{"formula": "ordered Ca₃Sn₀.₂₅Si₀.₇₅O", "sg": "Im3̄m", "xc": "MACE-MPA-0 (machine-learned potential)", "ΔHf [eV atom⁻¹]": -1.57}
{"formula": "trigonal Na₃InCl₆", "sg": "P3̄1c", "xc": "r2SCAN+D4", "ΔHf [eV atom⁻¹]": -1.87}
{"formula": "MnReFe₄Al₆", "sg": "C2/m", "xc": "MS0", "remark": "doubtful: it includes the strain energy of another functional's geometry", "ΔHf [eV atom⁻¹]": -0.28}
{"formula": "ordered Mg₀.₅Zn₀.₁₂₅Cd₀.₃₇₅Te", "sg": "C2", "xc": "r2SCAN+D3(BJ)", "remark": "doubtful: it includes the strain energy of another functional's geometry", "ΔHf [eV atom⁻¹]": -0.77}
{"formula": "RuAl5", "sg": "I4/mcm", "xc": "HSE06", "ΔHf [eV atom⁻¹]": -0.42}
{"formula": "Ti₂WAl", "sg": "P4/mmm", "xc": "HSE06", "remark": "doubtful: it includes the strain energy of another functional's geometry", "ΔHf [eV atom⁻¹]": -0.30}
{"formula": "Ti7C3N4", "sg": "R-3m", "xc": "LDA", "remark": "doubtful: it includes the strain energy of another functional's geometry", "ΔHf [eV atom⁻¹]": -1.71}
{"formula": "PtAg₃", "sg": "C2/m", "xc": "r2SCAN+SOC", "remark": "doubtful: it includes the strain energy of another functional's geometry", "ΔHf [eV atom⁻¹]": -0.01}